Q: What does r²SCAN+rVV10 give for the reaction MoO2(acac)2 → MoO(acac)2* + O* (with further changes of bonds; MoO2(acac)2 = bis(acetylacetonato)dioxomolybdenum) on bare (001) face of TiSi<sub>2</sub> in the C54 structure (Strukturbericht notation) (lateral cell area: 1.57 nm²) (remark: not checked against measurements; other bonds change too; the slab has a lower form)?
A: The reaction energy (from the separated reactants to the adsorbed products) is -6.27 eV.

Task: estimate the RPBE//rev-vdW-DF2 result for the reaction cyclo[CCCHCHCH]* → CHCHCHCC* on Si-terminated PtSi(011) (axes b < a < c) (remark: not checked against measurements; the surface itself rearranges).
Answer: reaction energy (each species adsorbed separately) 0.99 eV

Q: What does r²SCAN+rVV10//rev-vdW-DF2 give for the reaction SiF3* → SiF2* + F* on Co/Si-terminated CoSi(100) (remark: not checked against measurements; the slab's lower magnetic state isn't used)?
A: The reaction energy (each species adsorbed separately) is 0.57 eV.

Q: What does r²SCAN+rVV10//rev-vdW-DF2 give for the splitting of surface-bound Ta(NH<sub>2</sub>)Br into surface-bound TaBr and NH<sub>2</sub> on the nitrogen-terminated (10-11) face of the epsilon phase of TaN (remark: this method puts whole depositions too far uphill)?
A: The reaction energy (each species adsorbed separately) is -0.05 eV.

Q: What does r²SCAN+rVV10//rev-vdW-DF2 give for the reaction CHNH* → CNH* + H* on Mo/Si-terminated tetragonal MoSi2(110) (remark: not checked against measurements)?
A: The reaction energy (each species adsorbed separately) is 1.05 eV.

Task: estimate the rev-vdW-DF2 result for cleavage of iodine from surface-bound Al(C<sub>2</sub>H<sub>5</sub>)<sub>2</sub>I, with Al(C<sub>2</sub>H<sub>5</sub>)<sub>2</sub> and I both staying adsorbed, on θ-CuAl<sub>2</sub>(001) terminated by aluminum (remark: this method puts whole depositions too far uphill).
Answer: reaction energy (each species adsorbed separately) 0.19 eV

Q: What does r²SCAN+rVV10 give for the reaction HfCl4 → HfCl3* + Cl* (dissociative adsorption) on bare bixbyite In2O3(111) (1.78 nm² slab cell) (remark: not checked against measurements)?
A: The reaction energy (from the separated reactants to the product, at the best site found) is -3.58 eV.

Q: What does r²SCAN+rVV10//rev-vdW-DF2 give for CH<sub>2</sub>CCHCCH* → CH<sub>2</sub>CCH* + CHC* on Mo(111) (remark: not checked against measurements)?
A: The reaction energy (each species adsorbed separately) is -1.06 eV.

Task: estimate the ωB97M-V//r²SCAN+rVV10 with a CCSD(T) cluster correction result for the reaction O-SiH(NMe2)2* → O-SiH(NMeCH2)* + HNMe2 (hydrogen transfer between ligands; following O-H* + SiH(NMe2)3 → O-SiH(NMe2)2* + HNMe2; the grafted Si is bonded to one O of the surface) on a-SiO<sub>2</sub> with 4.1 OH/nm² (1.45 nm² slab cell) (remark: not checked against measurements; one patch of a glass that a learned potential made; other bonds change too).
Answer: reaction energy (to the separated products) 2.97 eV, reaction energy (to the adsorbed products, before desorption) 1.52 eV and desorption energy of the gaseous product 1.44 eV

Task: estimate the optB88-vdW//rev-vdW-DF2 result for the reaction CH2C* → CH2* + C* on Al/Sc-terminated Al3Sc(111) (remark: not checked against measurements; an adsorbed atom has sunk below the surface).
Answer: reaction energy (each species adsorbed separately) -0.63 eV

Q: What does rev-vdW-DF2//r²SCAN+rVV10 give for the reaction SiMe2(nBu)(NMe2) → C8H20NSi* + H* (by C-H scission; SiMe2(nBu)(NMe2) = butyl(dimethylamino)dimethylsilane) on clean (111) surface of copper (lateral cell area: 1.48 nm²) (remark: not checked against measurements)?
A: The reaction energy (from the separated reactants to the adsorbed products, with the surface annealed) is -0.41 eV.

Task: estimate the optB88-vdW//rev-vdW-DF2 result for *CH<sub>3</sub>F → *CH<sub>3</sub> + *F on the Al/Co-terminated CoAl(110) facet (remark: not checked against measurements).
Answer: reaction energy (each species adsorbed separately) -1.54 eV

Task: estimate the rev-vdW-DF2//r²SCAN+rVV10 result for the etch step *ReF + *F → ReF2(g) (the Re is an adatom, and takes F from the terrace) on Re(0001) with 3.8×10¹⁴ F/cm² on its terrace (lateral cell area of 1.05 nm²) (remark: not checked against measurements).
Answer: reaction energy (to the adsorbed products, before desorption) -0.30 eV and reaction energy (to the adsorbed product in its lowest form found) -0.43 eV

Task: estimate the r²SCAN+rVV10 result for the reaction HfCp(NMe2)3 → Hf(C5H5)(NMe2)2* + NMe2* (HfCp(NMe2)3 = (cyclopentadienyl)tris(dimethylamido)hafnium) at a full inhibitor layer of diethyl sulfide (bound by Et2S → C2H5S* + C2H5*; 2.7 per nm²) on clean (110) surface of tungsten (lateral cell area: 1.48 nm²) (remark: not checked against measurements; a product has no bond to the surface, and might desorb; the inhibitors move aside, over an unknown barrier).
Answer: reaction energy (from the separated reactants to the adsorbed products) 1.18 eV

Q: What does RPBE//rev-vdW-DF2 give for CH<sub>3</sub>* → CH<sub>2</sub>* + H* on Ir(111) (remark: not checked against measurements)?
A: The reaction energy (each species adsorbed separately) is 0.06 eV.

Q: What does rev-vdW-DF2//r²SCAN+rVV10 give for the reaction RuO4 → RuO3* + O* at a full inhibitor layer of bis(dimethylamino)dimethylsilane (bound by SiMe2(NMe2)2 → SiC6H17N2* + ½ H2; 1.9 per nm²), less one molecule per cell, on clean (0001) surface of ruthenium (lateral cell area: 1.57 nm²) (remark: not checked against measurements; its electronic state is in doubt)?
A: The reaction energy (from the separated reactants to the adsorbed products) is -5.08 eV.

Q: What does r²SCAN+rVV10//rev-vdW-DF2 give for the reaction acac* + HI* → Hacac* + I* on Rh(111) (Hacac: acetylacetone (enol), acac: acetylacetonate) (remark: not checked against measurements; the slab's lower magnetic state isn't used)?
A: The reaction energy (each species adsorbed separately) is -2.09 eV.

Q: What does rev-vdW-DF2//r²SCAN+rVV10 give for the reaction [C4H9O3P]H* + MoO2Cl2 → [C4H9O3P]MoO2Cl* + HCl at a full inhibitor layer of butylphosphonic acid (bound by BuPO3H2 + OH* → PC4H10O3* + H2O; 3.3 per nm²) on a-HfO<sub>2</sub> (6.7 OH/nm²) (lateral cell area: 1.19 nm²) (remark: not checked against measurements; one patch of a glass that a learned potential made)?
A: The reaction energy (from the separated reactants to the adsorbed products) is -0.14 eV.

Q: What does optB88-vdW//rev-vdW-DF2 give for the reaction SiCl3CH2CHCH2* → SiCl2CH2CHCH2* + Cl* on Si-terminated IrSi(011) (axes b < a < c) (remark: not checked against measurements)?
A: The reaction energy (each species adsorbed separately) is -1.48 eV.

Task: estimate the RPBE//r²SCAN+rVV10 result for the etch step (*Si)3SiF + Cl(g) → (*Si)2SiClF + *Si• (Cl• breaking the Si-Si back bond) on Si(111):F with one F per top Si (lateral cell area of 1.15 nm²) (remark: not checked against measurements; without the halogen atom's spin-orbit coupling).
Answer: reaction energy (from the separated reactants to the product) -1.00 eV and reaction energy (from the separated reactants to the product, at the best site found) -1.06 eV

Task: estimate the optB88-vdW//rev-vdW-DF2 result for the formation of MoO(NH<sub>2</sub>)Cl* and H* from MoO(NH<sub>3</sub>)Cl* on the Mo/N-terminated β-Mo<sub>2</sub>N(001) slab (remark: this method puts whole depositions too far uphill).
Answer: reaction energy (each species adsorbed separately) -0.42 eV

Task: estimate the ωB97M-V//r²SCAN+rVV10 result for the reaction O-H* + MoO2Br2 → O-MoO2Br* + HBr on amorphous Ta2O5 with 4.7 OH per nm² (1.27 nm² cell) (remark: not checked against measurements; one patch of a glass that a learned potential made; the product isn't quite the equation's; the slab has a lower form).
Answer: reaction energy (from the separated reactants to the adsorbed products) -1.18 eV and reaction energy (from the separated reactants to the separated products) -0.91 eV

Task: estimate the r²SCAN+rVV10 result for the reaction [C3H4F3S]* + MoCl5 → Cl* + [C3H4F3S]MoCl4 at a full inhibitor layer of CF3C2H4SH (bound by CF3C2H4SH + NH2* → C3H4SF3* + NH3; 3.4 per nm²) on amorphous Si<sub>3</sub>N<sub>4</sub> with 4.3×10¹⁴ cm⁻² NH<sub>2</sub> and 4.3×10¹⁴ cm⁻² NH (lateral cell area: 1.16 nm²) (remark: not checked against measurements; its edge-sharing tetrahedra may be unusually reactive; one patch of a glass that a learned potential made; the slab has a lower form).
Answer: reaction energy (from the separated reactants to the adsorbed products) -1.19 eV

Q: What does optB88-vdW//rev-vdW-DF2 give for the elementary step Ir(PF<sub>3</sub>)<sub>2</sub>* → Ir(PF<sub>3</sub>)* + PF<sub>3</sub>* on IrAl(110) with mixed Al/Ir termination (remark: this method puts whole depositions too far uphill)?
A: The reaction energy (each species adsorbed separately) is 0.13 eV.